When Au2In in I4/mcm, #140 is calculated with PET-OMat-S (machine-learned potential), the elastic stiffness constant C44 is 18.18 GPa, the isotropic Poisson ratio (VRH) is 0.366, the aggregate compressional wave velocity VP is 2.874 km s⁻¹, the transverse acoustic velocity vT in polycrystalline form is 1.321 km s⁻¹ and the Debye temperature (elastic) is 158.8 K.
When a MgCdSSe(010) slab in Pm, #6 (10.4 Å thick layer) is calculated with HSE06 hybrid DFT, the E_surf is 0.44 J/m2.
When a neutral arsenic-site vacancy in Ti5As3 in P6_3/mcm, #193 (simulation box of 32 atoms) is calculated with DFT-LDA, the DOS within ~0.4 eV of EF is 0.936 states/eV per atom.
We ran MS0 on a 2D form of VPdTe4 in Cm, #8 (1 monolayer) and found that its magnetic moment is 0.19 Bohr magnetons per atom.
We ran r2SCAN meta-GGA on substitutional manganese on the germanium site (site 3 of 3) in triclinic CaGe2O5 (substitution level 1/8) and found that its net magnetic moment of the simulation cell (spin only) is 3 μB and its max. atomic spin moment ms is 2.423 μB.
We ran PET-MAD-S 1.6 (machine-learned potential) on the (100) surface of CuSbSe in Pmn21 (5.7 Å film) and found that its E_surf is 0.38 J/m2.
We ran MACE-MPA-0 (machine-learned potential) on a 6R-CaSi2(11-20) slab (5.8 Å thick layer) and found that its E_surf is 0.80 J/m2.
We ran HSEsol+SOC on a 211 MAX phase Ta2AlC(10-10) slab (8.0 Å thick layer) (remark: doubtful: it includes the strain energy of another functional's geometry) and found that its E_surf is 3.39 J/m2.
We ran SOGGA11 on Y substituting for Sc (next to 3 Ga, 1 Ni, 4 Ru and 6 Sc) in Sc4Ru2NiGa in R-3m (1 in 16) (remark: doubtful: it includes the strain energy of another functional's geometry) and found that its substitutional energy is 0.51 eV.
We ran r2SCAN meta-GGA on a neutral native strontium interstitial in Sr2Zn4InAl3 in P-4m2, #115 (simulation box of 30 atoms) and found that its DOS within ~0.4 eV of EF is 0.355 states/eV per atom.
We ran r²SCAN+SOC on the (100) surface of Sc2MoSi2 in P4/mbm (13.3 Å film) and found that its DOS within ~0.2 eV of EF is 0.679 states/eV per atom.
We ran r2SCAN meta-GGA on a TiTaFeCo(110) slab in F-43m, #216 (4.2 Å thick layer) (remark: doubtful) and found that its magnetic moment is 0.12 Bohr magnetons per atom.